First-principles data

* RhCo2Ru2Al5 [P4/mmm, no. 123]: PBEsol lowest optical phonon at the zone centre (negative if imaginary) 85.61 cm⁻¹
* TiMn5Ge2 [P-4m2, no. 115], at p = 12 GPa: PBEsol magnetic moment 0.2 μB/atom
* Zr4Rh4SbAs3 [P-43m, no. 215], -1.5% axial strain in the [001] direction: PET-OMAD-S (machine-learned potential) energy relative to the unstrained cell 1.689 meV/atom, uniaxial stress, positive in tension -1.974 GPa
* IrRu8 [I4/mmm, no. 139]: HSEsol density of states within about 0.2 eV of the Fermi level 0.783 states/eV per atom